We ran hybrid DFT (HSE06) on PbTa$_2$N$_2$Cl$_6$ [C2/m] and found that its calculated bandgap is 3.2 eV.
We ran hybrid DFT (HSE06) on ZnHfN2 [P3m1] and found that its calculated E$_g$ (direct) is 3.78 eV and its calculated band gap including spin-orbit coupling is 3.31 eV.
When an interstitial H atom ($\mathrm{H_{i}}$) in PrNi$_4$Cd [F$\bar{4}$3m] is calculated with DFT (r2SCAN) (remark: 4f moments left out), the binding energy of a single interstitial H atom is 0.39 eV, the partial atomic volume of a single added H atom is 3.6 Å3 and the net cell magnetic moment change ΔM for one added H atom is -0.46 Bohr magnetons.
When the Ca$_7$GeTe$_8$F$_{48}$ (112) surface [Imm2] is calculated with DFT (r2SCAN), the surface energy is 0.1 J/m².